When a F-for-O substitution (F_O) (site 2 of 3) in epsilon-molybdic anhydride (4.17% F) is calculated with r2SCAN meta-GGA (remark: doubtful: the moment doesn't fit the electron count, so bands are partly filled on this k-mesh), the theoretical widest gap near the Fermi level is 0.290 eV and the theoretical gap between filled and empty levels is 0.000 eV. Experiment gives undoped MoO3 (α, orthorhombic) a band gap of 3.0 eV (bulk, approximate value).

We ran HSE06@PBE on ordered Sn₀.₅Si₀.₅C [No. 122] and found that its theoretical widest gap near the Fermi level is 2.087 eV and its theoretical gap between filled and empty levels is 2.087 eV.

When W2SSe3 [P3m1] is calculated with HSE06@PBE, the theoretical widest gap near the Fermi level is 1.381 eV and the theoretical gap between filled and empty levels is 1.381 eV.

When a Mg-for-Cd substitution (Mg_Cd) in chalcopyrite cadmium germanium diphosphide [No. 122] (1 in 8) is calculated with DFT (PBEsol), the theoretical widest gap near the Fermi level is 0.943 eV and the theoretical gap between filled and empty levels is 0.943 eV. Measurements on undoped CdGeP2 (chalcopyrite, I-42d) find a band gap of 1.72 eV (298 K, direct).

When ScZnInO₄ (scandium zinc indium oxide) [No. 160] is calculated with HSE06 hybrid DFT, the theoretical widest gap near the Fermi level is 3.282 eV and the theoretical gap between filled and empty levels is 3.282 eV.

When neutral Sb on the Bi site (Sb_Bi) (site 2 of 2) in GeBi₂Sb₂Te₇ [No. 156] (36-atom cell) is calculated with HSE06@PBE, the theoretical widest gap near the Fermi level is 0.441 eV and the theoretical gap between filled and empty levels is 0.441 eV.

When a Bi-for-Pb substitution (Bi_Pb) (next to 3 S and 3 Se) in ordered PbS₀.₄Se₀.₆ [No. 12] (1 in 15) is calculated with r2SCAN meta-GGA, the theoretical widest gap near the Fermi level is 0.527 eV and the theoretical gap between filled and empty levels is 0.000 eV.

We ran HSE06 hybrid DFT on a Hg-for-Zn substitution (Hg_Zn) (site 1 of 2) in Cd₂Zn₂S₃Se [No. 156] (1 in 8) and found that its theoretical widest gap near the Fermi level is 1.764 eV and its theoretical gap between filled and empty levels is 1.764 eV.

When a Co-for-Li substitution (Co_Li) in KLiTe (potassium lithium telluride) [No. 129] (under +1.5% of biaxial strain in the (001) plane, 25% Co) is calculated with WC, the theoretical widest gap near the Fermi level is 0.537 eV and the theoretical gap between filled and empty levels is 0.000 eV.

We ran revPBE on LaYNb2O8 [C2] and found that its theoretical widest gap near the Fermi level is 3.703 eV and its theoretical gap between filled and empty levels is 3.703 eV.

When neutral Li in an interstitial position (Liᵢ) in α-PbO2-type magnesium dihydride (24-atom cell) is calculated with DFT (PBE), the theoretical widest gap near the Fermi level is 3.545 eV and the theoretical gap between filled and empty levels is 0.000 eV.

We ran B3LYP on a neutral O vacancy (Vac_O) (site 6 of 6) in LuAgV₄O₁₂ (lutetium silver vanadium oxide) [No. 2] (36-atom cell) (remark: doubtful) and found that its theoretical widest gap near the Fermi level is 2.074 eV.

We ran HSE06@PBE on neutral B on the Ga site (B_Ga) in GaAl₂BN₄ [No. 42] (32-atom cell) and found that its theoretical widest gap near the Fermi level is 3.477 eV and its theoretical gap between filled and empty levels is 3.477 eV.

We ran HSE06 hybrid DFT on neutral In on the Ga site (In_Ga) (site 1 of 3) in InGa₃SeS₃ [No. 156] (32-atom cell) and found that its theoretical widest gap near the Fermi level is 1.961 eV and its theoretical gap between filled and empty levels is 1.961 eV.

When an Y-for-Zr substitution (Y_Zr) (site 2 of 2) in ordered Hf₀.₂₅Zr₀.₇₅O₂ [No. 25] (1 in 6) is calculated with optB88-vdW (remark: doubtful: the moment doesn't fit the electron count, so bands are partly filled on this k-mesh), the theoretical widest gap near the Fermi level is 4.147 eV and the theoretical gap between filled and empty levels is 0.000 eV.

We ran DFT (PBE) on CuPt-ordered GaP₀.₅As₀.₅ and found that its theoretical widest gap near the Fermi level is 0.673 eV and its theoretical gap between filled and empty levels is 0.673 eV. In experiments on GaP0.5As0.5 (alloy, F-43m), the band gap is 2.05 eV.